Calculated properties

Q: What does HISS give for rhombohedral GdFClI in R3m?
A: The net magnetic moment is 1.75 μB/atom.

Q: What does LDA give for orthorhombic MnFe2Ga3 in Cmmm?
A: The net magnetic moment is 0.00 μB/atom.

Task: estimate the LDA+U result for Cd2MnS3 in P63mc (remark: not the ground state).
Answer: net magnetic moment 0.83 μB/atom

Q: What does WC give for MnRhPtGa in F-43m?
A: The net magnetic moment is 1.14 μB/atom.

Q: What does LAK give for AuCrO2 in P63/mmc (remark: not the ground state)?
A: The net magnetic moment is 0.75 μB/atom.

Task: estimate the HSE06 result for tetragonal PrIrSi in P4/nmm.
Answer: net magnetic moment 0.72 μB/atom

Q: What does AM05 give for rhombohedral Nb2Fe3Co in R-3m?
A: The net magnetic moment is 0.41 μB/atom.

Q: What does HSE06 give for cubic ReRhCoSi in F-43m (using the MnRhCoSi cell parameters)?
A: The net magnetic moment is 1.22 μB/atom.